First-principles data

Ag₁₃In₃ (space group Amm2, #38) by PBEsol → formation energy from the elements 0.0 eV/atom
AsAuSe₂Y₄ (space group P-1, #2) by BEEF-vdW (remark: doubtful: it includes the strain energy of another functional's geometry) → formation energy from the elements -1.5 eV/atom
Cd₆Cu (space group R-3, #148) by SevenNet-l3i5 (machine-learned potential) → formation energy from the elements 0.0 eV/atom
C₂GeSeTi₄ (space group P-6m2, #187) by PBEsol → formation energy from the elements -1.0 eV/atom
AuIr₃ (space group I4/mmm, #139) by r²SCAN → formation energy from the elements 0.3 eV/atom
AlIrMgTi (space group F-43m, #216) by PET-OMat-S (machine-learned potential) → formation energy from the elements -0.6 eV/atom
AgIn₃Sb₂Te₂ (space group P-4m2, #115) by SCAN+rVV10 → formation energy from the elements -0.2 eV/atom
HfSi (space group F-43m) by LDA → formation energy from the elements 0.6 eV/atom; vs lab value: HfSi (Pnma): formation enthalpy = -34 kcal/mol (298 K, listed as formation energy)